Q: What does r2SCAN meta-GGA give for La5AgAl4 in P4/mmm?
A: The interband ε_2 at 0.5 eV is 33, the interband ε_2 at 0.75 eV is 35, the interband ε_2 at 1 eV is 38, the interband ε_2 at 1.25 eV is 44, the interband ε_2 at 1.5 eV is 39 and the interband ε_2 at 2 eV is 21.

Task: estimate the r2SCAN meta-GGA result for Mg3InGa8 in P3m1.
Answer: interband ε_2 at 0.5 eV 286, interband ε_2 at 0.75 eV 144, interband ε_2 at 1 eV 88, interband ε_2 at 1.25 eV 60, interband ε_2 at 1.5 eV 48 and interband ε_2 at 2 eV 28